{"formula": "AlBN2", "sg": "Pmn21, #31", "xc": "M06-2X", "computed minimum direct band gap [eV]": 8.915}
{"formula": "MoSi", "sg": "P213, #198", "xc": "HSE06", "wavenumber of the lowest-lying optical phonon at the Brillouin zone centre (negative if imaginary) [1/cm]": 87.84}
{"formula": "Mg2CdZn3Se6", "sg": "P3m1", "case": "on the lattice of Mg2CdZn3S6", "xc": "PBEsol", "computed band-gap energy [eV]": 1.63}
{"formula": "AuCaAs", "sg": "P63mc, #186", "xc": "SevenNet-l3i5 (machine-learned potential)", "formation enthalpy [eV atom⁻¹]": -0.88}
{"formula": "Ir2Ru", "sg": "P-3m1, #164", "xc": "HSE06", "formation enthalpy [eV atom⁻¹]": -0.01}
{"formula": "Sc2FeCuCo4C2", "sg": "I4/mmm", "case": "at 2 GPa", "xc": "PBEsol", "mean atomic volume [A^3/atom]": 10.8}
{"formula": "In5As2Sb3", "sg": "Imm2", "xc": "BEEF-vdW", "wavenumber of the lowest-lying optical phonon at the Brillouin zone centre (negative if imaginary) [1/cm]": 35.38}
{"formula": "Zn2CuRu", "sg": "P4/mmm, #123", "xc": "MACE-MPA-0 (machine-learned potential)", "mean atomic volume [A^3/atom]": 13.4}